{"compound": "Mo2 Ta1 Ti1", "space_group": "C2/m, No. 12", "method": "PBE", "mean bond length at the Ta site for 14-fold coordination [angstrom]": 2.961}
{"compound": "CuAu-ordered Ga2AsP", "space_group": "P-4m2", "system": "1 + 1 superlattice", "method": "GFN1-xTB (tight binding)", "bulk modulus B [GPa]": 63}
{"compound": "Cl4 Ti1", "space_group": "P2/c, No. 13", "method": "PBE+D3(BJ)", "remark": "doubtful", "me* [m₀]": 3.80}
{"compound": "Al2 As1 Sb1", "space_group": "P-4m2, No. 115", "system": "(1,1) superlattice", "method": "PBE+D3(BJ)", "me* [m₀]": 0.14}
{"compound": "BiSb", "space_group": "P21/m", "system": "2 + 2 superlattice", "method": "PBE", "mean bond length at the Bi site for 3-fold coordination [angstrom]": 3.047, "mean bond length at the Sb site for 3-fold coordination [angstrom]": 3.003}
{"compound": "AlAsS2Se2", "space_group": "P-4", "method": "PBE+rVV10L", "hole effective mass mh* harmonically averaged over directions [m₀]": 0.622}
{"compound": "Co1 Pd3 S2 Te2", "space_group": "P3m1, No. 156", "method": "PET-OMat-S (machine-learned potential)", "volume per atom [A^3/atom]": 18}
{"compound": "Bi1 Ni3 Sb1 Sn2", "space_group": "Pm, No. 6", "system": "(2,2) superlattice", "method": "PET-OMat-S (machine-learned potential)", "bulk modulus B [GPa]": 90}